| formula | space group | case | theory | remark | result |
|---|---|---|---|---|---|
| Co1 Cu3 Sn4 (101̄0) surface | #164 | 3.5 Å film | GGA-PBE | - | density of states within about 0.2 eV of the Fermi level 0.572 states/eV per atom |
| ruthenium metal (110) surface | #225 | 9.3 Å film | GGA-PBE | - | density of states within about 0.2 eV of the Fermi level 1.336 states/eV per atom |
| PtInGa | F-43m | - | GGA-PBE | - | density of states within about 0.2 eV of the Fermi level 0.383 states/eV per atom; mean Fermi velocity 10.85 10⁵ m/s |
| Pd1 Sn4 (110) surface | #68 | 8.6 Å film | GGA-PBEsol | doubtful | density of states within about 0.2 eV of the Fermi level 0.465 states/eV per atom |
| hexagonal dipalladium silicide (101̄0) surface | - | 16.8 Å film | r²SCAN | - | density of states within about 0.2 eV of the Fermi level 0.211 states/eV per atom |
| NiGe | Pmmn | (010) surface, 6.7 Å film | GGA-PBE | - | density of states within about 0.2 eV of the Fermi level 0.394 states/eV per atom |
| Al2 Mg1 Si2 (112̄0) surface | #164 | 6.1 Å film | LDA | - | density of states within about 0.2 eV of the Fermi level 0.334 states/eV per atom |
| tungsten telluride | #31 | freestanding sheet, 1 layer | r2SCAN+rVV10 | - | density of states within about 0.2 eV of the Fermi level 0.149 states/eV per atom |
| Zr4CoAu | I422 | (100) surface, 6.7 Å film | GGA-PBE | - | density of states within about 0.2 eV of the Fermi level 1.286 states/eV per atom |
| N4 Nb1 Ti1 Zr2 | #12 | - | GGA-PBE | - | density of states within about 0.2 eV of the Fermi level 0.392 states/eV per atom |
| RhPt | P4/mmm | (110) surface, 5.8 Å film | GGA-PBE | - | density of states within about 0.2 eV of the Fermi level 1.803 states/eV per atom |
| Nb₂AlC MAX phase (101̄0) surface | #194 | 13.5 Å film | GGA-PBEsol | - | density of states within about 0.2 eV of the Fermi level 0.538 states/eV per atom |
| niobium(IV) carbide | - | slab model of the (001) surface, about 11 Å thick | r²SCAN | - | density of states within about 0.2 eV of the Fermi level 0.349 states/eV per atom |
| hcp cobalt metal (0001) surface | #194 | 18.1 Å film | GGA-PBEsol | - | density of states within about 0.2 eV of the Fermi level 0.876 states/eV per atom; spin polarisation near the Fermi level -65.14 %; largest spin moment on one atom 1.827 μB |
| Mg1 Pb1 (100) surface | #51 | 16.0 Å film | r²SCAN | doubtful: the cells may differ in a second way, such as a distortion that only some of them made, so their differences needn't come from the stated change | density of states within about 0.2 eV of the Fermi level 0.362 states/eV per atom |
| B19 WIr (100) surface | - | 11.1 Å film | WC | - | density of states within about 0.2 eV of the Fermi level 0.746 states/eV per atom |
| TlIn | Imma | (110) surface, 5.6 Å film | PW91 | doubtful | density of states within about 0.2 eV of the Fermi level 0.626 states/eV per atom |
| As1 Ga2 Sb1 | #99 | freestanding sheet, 3 layers | PBEsol+D3 | - | density of states within about 0.2 eV of the Fermi level 0.264 states/eV per atom |
| face-centered cubic palladium | - | - | LDA (VWN) | - | density of states within about 0.2 eV of the Fermi level 2.119 states/eV per atom; mean Fermi velocity 2.971 10⁵ m/s |
| Al5 Co1 Ni4 (110) surface | #123 | 6.0 Å film | r²SCAN | - | density of states within about 0.2 eV of the Fermi level 0.535 states/eV per atom |
| B2 ScCu (110) surface | #221 | 9.2 Å film | revPBE | - | density of states within about 0.2 eV of the Fermi level 0.989 states/eV per atom |
| Ge1 Sb1 Ti1 (100) surface | #129 | 9.2 Å film | GGA-PBEsol | - | density of states within about 0.2 eV of the Fermi level 0.731 states/eV per atom |
| Fe1 Mo2 (001) surface | #69 | 6.4 Å film | GGA-PBE | doubtful | density of states within about 0.2 eV of the Fermi level 1.050 states/eV per atom; largest spin moment on one atom 2.286 μB |
| Co1 Fe1 Ni1 | #156 | - | LDA | - | density of states within about 0.2 eV of the Fermi level 1.385 states/eV per atom; mean Fermi velocity 2.322 10⁵ m/s; spin polarisation near the Fermi level -45.55 %; largest spin moment on one atom 2.252 μB |